Calculated properties

Task: estimate the WC result for Ti3Si (#223).
Answer: mean density of states in a window of roughly ±0.2 eV centred on EF 1.522 states/eV per atom

Task: estimate the BEEF-vdW result for TiMoS4 (#160).
Answer: mean density of states in a window of roughly ±0.2 eV centred on EF 0.293 states/eV per atom

Task: estimate the HSE result for Ru2Rh3Al5 (#123).
Answer: mean density of states in a window of roughly ±0.2 eV centred on EF 0.216 states/eV per atom

Q: What does LDA give for MgSc2Au (#225)?
A: The mean density of states in a window of roughly ±0.2 eV centred on EF is 0.876 states/eV per atom and the Fermi-surface average of vF is 3.025 10⁵ m/s.

Task: estimate the GGA-PBEsol result for orthorhombic CrB (under +2.4% shear between [100] and [010]).
Answer: mean density of states in a window of roughly ±0.2 eV centred on EF 0.664 states/eV per atom, Fermi-surface average of vF 3.429 10⁵ m/s, ΔE vs. the undeformed cell 3.443 meV/atom and tangential stress 5.649 GPa

Task: estimate the HISS result for Y4OS3 (Cmmm).
Answer: mean density of states in a window of roughly ±0.2 eV centred on EF 0.283 states/eV per atom

Q: What does LDA give for Ti2CN (#58) (constrained to the Zr2CN lattice)?
A: The mean density of states in a window of roughly ±0.2 eV centred on EF is 0.426 states/eV per atom.

Task: estimate the HSE result for ordered TaVGe0.5Si0.5 (#99).
Answer: mean density of states in a window of roughly ±0.2 eV centred on EF 0.391 states/eV per atom